gaseous HN3⁻, doublet, anion of: hydrazoic acid by ωB97X-D3(BJ) (remark: the ion is at best metastable) -> min. Hirshfeld charge, single N atom (no N–H bond) -0.40 e, maximum Hirshfeld charge q of an individual N atom lacking a bond to H -0.15 e, total Hirshfeld charge of the NH moiety -0.45 e, lowest Hirshfeld spin population on one N atom that bears no H 0.26, highest Hirshfeld spin population on one N atom that bears no H 0.62, spin population (Hirshfeld) of the NH moiety 0.12